DFT results

Within r2SCAN, the Al atom at a Σ9 [1-10] asymmetric tilt boundary with (111)/(-1-15) boundary planes in fcc Cu (replacing Cu at the most compressed boundary site, coverage of one solute atom per 1.00 nm²) (remark: this method missed its lab check) is found to have a segregation energy from a substitutional site in bulk Cu (negative if bound) of 0.09 eV.